Be_In at the In core of the 30° Shockley partial dislocation in InP (F-43m) (Burgers vector 1/6⟨112⟩, line along ⟨110⟩, glide plane (111), core structure: glide set, with its core atoms paired along the line, one defect per 16.7 Å of line) was studied in DFT (r2SCAN) (remark: this method missed its lab check in Si; includes the potential of a charged line, which depends on the cell), where its defect–dislocation binding energy at E_F = E_V + 0.56 eV, positive for attraction equals 0.95 eV and its defect–dislocation binding energy at E_F = E_V + 1.01 eV, positive for attraction equals 0.05 eV.
Substitutional V on the Si site at the 30° Shockley partial dislocation in Si (Fd-3m) (Burgers vector 1/6⟨112⟩, line along ⟨110⟩, glide plane (111), core structure: glide set, with its core atoms paired along the line, one defect per 15.4 Å of line) was studied in HSE06 on r2SCAN geometries (remark: the same calculation in r2SCAN missed its lab check; for the charge and state that HSE06 prefers), where its defect–dislocation binding energy at E_F = E_V + 0.16 eV, positive for attraction equals 0.85 eV and its defect–dislocation binding energy at E_F = E_V + 1.11 eV, positive for attraction equals 0.53 eV.
Within r2SCAN on PBEsol geometries, Mo-site Mg at an edge dislocation with b ∥ ⟨100⟩ in Mo (Im-3m) (slip vector ⟨100⟩ on (011), line sense along ⟨011⟩, one defect per 8.9 Å of dislocation length) (remark: this method missed its lab check in other metals) is found to have an E_b to the dislocation, positive if attractive of 0.92 eV.
Within DFT-PBEsol, substitutional Ge (W site) at the mixed-character 1/2⟨111⟩ dislocation with 71° between line and Burgers vector in W (Im-3m) (b = 1/2⟨111⟩, line direction ⟨111⟩, slip plane (110), defect spacing of 8.2 Å along the line) (remark: the same calculation in r2SCAN missed its lab check) is found to have an E_b to the dislocation, positive if attractive of 1.19 eV.
Within RPBE on PBEsol geometries, F_i at the pure edge dislocation, b = (1/2)⟨110⟩, in Ir (Fm-3m) (b = 1/2⟨110⟩, line direction ⟨112⟩, slip plane (111), defect spacing of 9.4 Å along the line) (remark: the same calculation in r2SCAN missed its lab check in other metals) is found to have an E_b to the dislocation, positive if attractive of 3.65 eV.
Within DFT (r2SCAN), zinc interstitial at the As-core 90-degree Shockley partial in GaAs (F-43m) (Burgers vector 1/6⟨112⟩, line along ⟨110⟩, glide plane (111), core structure: glide set, with the double-period reconstruction, one defect per 16.0 Å of line) (remark: this method missed its lab check in Si; the core shifts or is rebuilt, so it depends on the defects' spacing) is found to have an E_b to the dislocation (q = 0, E_b > 0 attractive) of 1.69 eV.
Hydrogen interstitial at the 30° Shockley partial in Ge (Fd-3m) (Burgers vector 1/6⟨112⟩, line along ⟨110⟩, glide plane (111), core structure: glide set, with its core atoms paired along the line, one defect per 16.1 Å of line) was studied in HSE06 on r2SCAN geometries (remark: the same calculation in r2SCAN missed its lab check in Si; an electronic state is unsure), where its defect–dislocation binding energy at E_F = E_V + 0.11 eV, positive for attraction equals 0.62 eV and its defect–dislocation binding energy at E_F = E_V + 0.61 eV, positive for attraction equals 0.86 eV.
Within HSE06 on r2SCAN geometries, the Si vacancy at the Si-core 90° Shockley partial in the basal plane of SiC (P6_3mc) (4H polytype, Burgers vector 1/3⟨1-100⟩, line along ⟨11-20⟩, glide plane (0001), core structure: glide set, with the double-period reconstruction, one defect per 12.3 Å of line) (remark: the same calculation in r2SCAN missed its lab check in Si; a neighbour fills the vacancy at the core or in the bulk) is found to have an E_b to the dislocation (q = +1, E_b > 0 attractive) of 3.35 eV, an E_b to the dislocation (q = +2, E_b > 0 attractive) of 3.18 eV, an E_b to the dislocation (q = -1, E_b > 0 attractive) of 3.71 eV and an E_b to the dislocation (q = -2, E_b > 0 attractive) of 3.72 eV.
Within dielectric-dependent r2SCAN hybrid on r2SCAN geometries, substitutional Cr on the Ga site at a pure-screw threading dislocation (b = c) in GaN (P6_3mc) (Burgers vector b = [0001], ξ ∥ [0001], most stable core structure found, defect spacing of 10.4 Å along the dislocation line) (remark: the same calculation in r2SCAN missed its lab check in Si) is found to have an E_b to the dislocation (q = +1, E_b > 0 attractive) of 1.12 eV.
Mn solute substituting for Cu at the edge dislocation with Burgers vector 1/2⟨110⟩ in Cu (Fm-3m) (b = 1/2⟨110⟩, line direction ⟨112⟩, slip plane (111), defect spacing of 8.7 Å along the line) was studied in r2SCAN on PBEsol geometries (remark: this method missed its lab check), where its E_b to the dislocation, positive if attractive equals 0.16 eV.
Within RPBE on PBEsol geometries, Y on Ru's site at the basal ⟨a⟩ edge dislocation in Ru (P63/mmc) (Burgers vector 1/3⟨11-20⟩, line along ⟨1-100⟩, glide plane (0001), one defect per 9.3 Å of line) (remark: the same calculation in r2SCAN missed its lab check in other metals) is found to have an E_b to the dislocation, positive if attractive of 3.02 eV.